r2SCAN+rVV10 predicts that F6 H6 Na2 O1 (C2/m) (orbitals: F H Na O) has an O p-projected share of the highest occupied states of the isolated monolayer of 49 %, a F s-orbital character of the CBM in the freestanding monolayer of 16 %, a F p-projected share of the lowest unoccupied states of the isolated monolayer of 1 %, a H s-orbital character of the CBM in the freestanding monolayer of 15 %, a Na s-orbital character of the CBM in the freestanding monolayer of 62 % and an O s-orbital character of the CBM in the freestanding monolayer of 2 %.